CsYMgSe3 (P2_1/m) by r2SCAN+rVV10 => electron effective mass along b 0.30 mₑ, electron mass 2° off the a-axis 0.82 mₑ, electron effective mass at 2° from c* 4.5 mₑ
Ti3Ir2PdGaAl2 (Amm2) by r2SCAN meta-GGA => DOS(EF) (with SOC) 0.23 per eV per atom
Ti3Nb2Ga (P-3m1) by r2SCAN meta-GGA => density of states at the Fermi level 0.58 per eV per atom
Ba2PdBi5 (I4mm) by r2SCAN+rVV10 => small-sphere absorption in water over the 400–700 nm range 22 μm²/μm³, small-sphere absorption in water over the 700–1350 nm range 5.3 μm²/μm³
La5PdGa2 (Pbam) by r2SCAN meta-GGA => n(Ga 4s) per atom summed over filled states 1.2, DOS-weighted average of E − EF over occupied Ga 4s states -5.65 eV, n(Ga 4p) per atom summed over filled states 2.2, DOS-weighted average of E − EF over occupied Ga 4p states -1.06 eV
YRh4O8 (R-3m) by r2SCAN meta-GGA => net spin moment 0.08 μB per atom
La2Rh3Ge (R-3m) by r2SCAN meta-GGA => cell volume per atom 19.0 Å3/atom
La5Pt3Cu2Al15 (I4mm) by r2SCAN meta-GGA => DOS(EF) (with SOC) 0.42 per eV per atom, cohesive energy including spin-orbit coupling 4.61 eV atom⁻¹